Calculated properties

Within HSE06 on r2SCAN geometries, a Ga atom (bonded to 4 O; 3.40 Å from the defect) at an O vacancy with one H 4.6 Å away (charge +1; as H on metal; the missing O was bonded to 1 In and 3 Zn; the metals nearest to the vacant site are Zn at 1.9 Å, Zn at 2.3 Å, In at 2.6 Å, Zn at 2.9 Å and Ga at 3.2 Å) in amorphous InGaZnO4 (cooled at 270 K/ps) (remark: such values missed their lab check; a learned potential made the glass; includes a lasting rearrangement of the glass) is found to have a C_Q (e²qQ/h) of ⁷¹Ga of 33.2 MHz.

A Ga atom (bonded to 4 O at 1.85 to 1.88 Å) in non-crystalline Ga-Zn oxide of metal composition Ga:Zn = 1:2 (defect-free, quenched sample 7) was studied in r2SCAN with semicore states (remark: such values missed their lab check; a learned potential made the glass), where its C_Q (e²qQ/h) of ⁷¹Ga equals 12.4 MHz.